Computed values

Calculations on the F_i–S_O center in alpha-quartz silicon(IV) oxide in P3221 (in its lowest form at each charge) with DD-r2SCAN (remark: not checked against measurements) yield a relaxation volume ΔV_rel of the 0 charge state of 43.6 Å³.
With DD-r2SCAN, we obtain for Cr on In's site in zinc-blende InP in F-43m (in its lowest form at each charge) a relaxation volume ΔV_rel of the 0 charge state of -11.2 Å³, a minimum dE_f/dε over defect orientations for biaxial tensile strain in the (001) plane, charge state 0 of 12 meV/%, a (dE_f/dε_∥)_max over orientations, (001) biaxial strain, tension positive, q = 0 of 62 meV/%, a minimum ∂E_form/∂ε over orientations, uniaxial tension along [110] with lateral relaxation, charge state 0 of -23 meV/% and a dE_f/dε for uniaxial stress ∥ [110] (ε > 0 in tension, q = 0, max. over orientations) of 35 meV/%.
Calculations on Re on Ta's site next to a vacancy of Ta in Ta in Im-3m (in the lowest form on its migration path) with RPBE (remark: the same calculation in PBEsol missed its lab check) yield a defect relaxation volume of -12.5 Å³.
With DD-r2SCAN, we obtain for Al on Si's site next to F on O's site in ZrSiO4 in I41/amd (in its lowest form at each charge) (remark: not checked against measurements) a relaxation volume for q = +1, EF at the VBM of 5.1 Å³ and a relaxation volume for q = +1, EF at the CBM of 9.4 Å³.
With HSE, we obtain for the Si_Ga–Mg_Ga center in wurtzite gallium mononitride (in its lowest form at each charge) (remark: not checked against measurements) a relaxation volume ΔV_rel of the 0 charge state of -2.8 Å³, a biaxial strain coefficient of the formation energy, (001) plane, tensile strain positive, charge state q = 0 of 35 meV/%, a minimum ∂E_form/∂ε over orientations, uniaxial tension along [100] with lateral relaxation, charge state 0 of 1 meV/% and a dE_f/dε for uniaxial stress ∥ [100] (ε > 0 in tension, q = 0, max. over orientations) of 18 meV/%.
Calculations on the Si_Al–Be_Al center in zinc-blende aluminium arsenide (in its lowest form at each charge) with DD-r2SCAN (remark: not checked against measurements) yield a relaxation volume ΔV_rel of the 0 charge state of -15.4 Å³, a minimum dE_f/dε over defect orientations for biaxial tensile strain in the (001) plane, charge state 0 of 78 meV/%, a (dE_f/dε_∥)_max over orientations, (001) biaxial strain, tension positive, q = 0 of 80 meV/%, a minimum ∂E_form/∂ε over orientations, uniaxial tension along [110] with lateral relaxation, charge state 0 of 38 meV/% and a dE_f/dε for uniaxial stress ∥ [110] (ε > 0 in tension, q = 0, max. over orientations) of 40 meV/%.
Calculations on the Ti_Mg–Li_Mg center in MgO (magnesium monoxide) in Fm-3m (in its lowest form at each charge) with DD-r2SCAN (remark: not checked against measurements) yield a relaxation volume for q = -1, EF at the VBM of 4.3 Å³ and a relaxation volume for q = -1, EF at the CBM of -6.1 Å³.
With r²SCAN, we obtain for the Sr_Hf–C_O center in monoclinic hafnium dioxide in P21/c (in its lowest form at each charge) (remark: not checked against measurements) a relaxation volume for q = -2, EF at the VBM of 18.0 Å³, a relaxation volume for q = -2, EF at the CBM of 16.3 Å³, a sensitivity of the defect formation energy to biaxial tensile strain in the (001) plane, charge state -2, electron chemical potential at the VBM of -331 meV/% and a strain sensitivity of the charged-state formation energy at the VBM, q = -2, uniaxial tensile stress along [100], signed per unit tensile strain of -97 meV/%.
With HSEsol, we obtain for the H_i–Al_Si center in HfSiO4 (hafnium(IV) silicate) in I41/amd (in its lowest form at each charge) (remark: the pair may not be bound; not checked against measurements) a relaxation volume for q = -2, EF at the VBM of 8.6 Å³, a relaxation volume for q = -2, EF at the CBM of 1.4 Å³, a sensitivity of the defect formation energy to biaxial tensile strain in the (001) plane, charge state -2, electron chemical potential at the VBM of -32 meV/%, a lowest slope of formation energy vs. tensile strain among defect orientations, uniaxial stress along [100], charge -2, Fermi level at the valence band maximum of -26 meV/% and a max. dE_f/dε over orientations (uniaxial stress ∥ [100], tensile ε > 0, q = -2, EF = E_VBM) of -4 meV/%.
With HSE, we obtain for B on Si's site next to Ti on Si's site in beta-Si3N4 in P63/m (in its lowest form at each charge) (remark: the pair may not be bound; not checked against measurements) a relaxation volume for q = -2, EF at the VBM of 2.7 Å³ and a relaxation volume for q = -2, EF at the CBM of -1.8 Å³.
Calculations on the Ti_Si–Mg_Si center in 4H-carborundum (in its lowest form at each charge) with r²SCAN (remark: the spin is unsure; not checked against measurements) yield a relaxation volume ΔV_rel of the 0 charge state of 12.8 Å³, a biaxial strain coefficient of the formation energy, (001) plane, tensile strain positive, charge state q = 0 of -350 meV/%, a minimum ∂E_form/∂ε over orientations, uniaxial tension along [100] with lateral relaxation, charge state 0 of -164 meV/% and a dE_f/dε for uniaxial stress ∥ [100] (ε > 0 in tension, q = 0, max. over orientations) of -124 meV/%.
Calculations on the point defect Au_Si in zinc-blende SiGe (an ordered alloy, in its lowest form at each charge) with r²SCAN (remark: the spin is unsure; not checked against measurements) yield a relaxation volume ΔV_rel of the 0 charge state of 5.2 Å³, a minimum dE_f/dε over defect orientations for biaxial tensile strain in the (001) plane, charge state 0 of -145 meV/%, a (dE_f/dε_∥)_max over orientations, (001) biaxial strain, tension positive, q = 0 of 19 meV/%, a minimum ∂E_form/∂ε over orientations, uniaxial tension along [110] with lateral relaxation, charge state 0 of -113 meV/% and a dE_f/dε for uniaxial stress ∥ [110] (ε > 0 in tension, q = 0, max. over orientations) of 9 meV/%.
Calculations on the Li_i–Si_As center in zinc-blende gallium monoarsenide in F-43m (in its lowest form at each charge) with r²SCAN yield a relaxation volume ΔV_rel of the 0 charge state of 6.3 Å³, a biaxial strain coefficient of the formation energy, (001) plane, tensile strain positive, charge state q = 0 of -33 meV/%, a minimum ∂E_form/∂ε over orientations, uniaxial tension along [110] with lateral relaxation, charge state 0 of -18 meV/% and a dE_f/dε for uniaxial stress ∥ [110] (ε > 0 in tension, q = 0, max. over orientations) of -14 meV/%.
With HSE, we obtain for the F_O–Be_Ga center in beta-gallia in C2/m (in its lowest form at each charge) (remark: not checked against measurements) a relaxation volume for q = +1, EF at the VBM of -4.6 Å³ and a relaxation volume for q = +1, EF at the CBM of 2.8 Å³.
With r²SCAN, we obtain for the point defect He_i in IrO2 (iridium(IV) oxide) in P42/mnm (most stable site, He next to 6 O and 2 Ir) (remark: rough, from a coarse k-mesh) a defect relaxation volume of 1.9 Å³.
Calculations on the point defect Au_Ga in CuAu-I ordered InGaAs2 in P-4m2 (an ordered alloy, in its lowest form at each charge) with DD-r2SCAN (remark: not checked against measurements) yield a relaxation volume for q = -1, EF at the VBM of 3.8 Å³, a relaxation volume for q = -1, EF at the CBM of -12.1 Å³, a sensitivity of the defect formation energy to biaxial tensile strain in the (001) plane, charge state -1, electron chemical potential at the VBM of -54 meV/% and a change in formation energy per unit tensile strain under uniaxial stress along [100] of the tetragonal cell, charge state -1, Fermi level at the valence band maximum of -26 meV/%.